PBEsol+D3(BJ) gives the (010) face of AuLaS2 (C2/m) (slab thickness = 11.5 Å) a valence band maximum below the vacuum level of 4.8 eV.
PBEsol+D3(BJ) predicts that the (100) surface of Ba4Bi2O (I4mm) (10.4 Å film) has a valence band maximum below the vacuum level of 1.6 eV.
GGA-PBEsol predicts that the (110) face of Pb4SeSnTe4 (I4mm) (slab thickness = 12.7 Å) has a valence band maximum below the vacuum level of 4.3 eV.
LDA predicts that the (10-10) face of Se5TeZn6 (P31m) (slab thickness = 12.1 Å) has a valence band maximum below the vacuum level of 5.8 eV.